Calculated properties

At the r2SCAN meta-GGA level, NdOsSi3 [I4mm] shows a percent a-axis strain at 1% volumetric strain of 0.37 and a percent change in lattice parameter c per 1% change in volume of 0.27.